According to PBEsol, Cd5MgS6 (space group C222) has a lowest q = 0 optical phonon frequency ν_opt (minus sign if imaginary) of 51.15 cm-1, an ε_∞ (isotropic average) of 5.861 and an isotropically averaged refractive index n(λ → ∞) of 2.421.

According to PBEsol, Zn2AsBr (space group I-42d) (remark: doubtful) has an ε(0) of 14.

At the revTPSS level, SrMgSi (space group F-43m) shows a Mg2Si–Sr2Si mixing energy (Fm-3m endmembers as reference) of -14.55 meV per atom.

At the r2SCAN level, In4N2PAs (space group I-4) ((001)-plane biaxial strain: +1.5%) shows an elastic strain energy of 2.870 meV per atom and an average in-plane stress (tensile positive) of 1.466 GPa.